Simulation summary

With MACE-MPA-0 (machine-learned potential), we obtain for Ni6CuCo (P4/mmm) a VRH shear modulus G of 95.70 GPa, an E_VRH of 248.1 GPa, a stiffness matrix element C11 of 354.7 GPa, a stiffness matrix element C12 of 91.66 GPa, a stiffness matrix element C13 of 164.3 GPa and a stiffness matrix element C33 of 276.9 GPa.
Calculations on monoclinic Ga5Sb3N5As3 (Pm) with GGA-PBEsol yield a near-Fermi-level density of states (DOS, window half-width ≈ 0.4 eV) of 0.238 states/eV per atom.
Calculations on Mn4CoPtNi4 (P4/m) (+1% biaxial strain in the (001) plane) with GGA-PBEsol (remark: not the ground state) yield a lattice parameter along the a axis of 5.788 Å, a c of 3.501 Å, a mass density of 10.03 g cm⁻³, a mean nearest-neighbor separation of 2.457 Å, a smallest first-neighbour distance of cobalt of 2.446 Å and a longest Co–neighbour distance in the first coordination sphere of 2.508 Å.
Calculations on Ba2LaCoO6 (Fm-3m) with AM05 yield a magnetic moment per atom of 0.20 μB/atom.
Calculations on tetragonal TiPt6Sn (P4/mmm) with GGA-PBEsol yield a ΔEf of -0.66 eV atom⁻¹.
With PET-MAD-S 1.6 (machine-learned potential), we obtain for monoclinic In4HgS3 (P2/c) a ΔEf of -0.44 eV atom⁻¹.
Calculations on triclinic C18H12N4 (P-1) ((001)-plane biaxial strain: -1.5%) with rVV10 (remark: doubtful) yield an electron band mass of 1.32 m0.
Calculations on cubic Sr2UNiO6 (Fm-3m) with CHGNet 0.3.0 (machine-learned potential) yield a volume per atom of 14.1 Å³ per atom.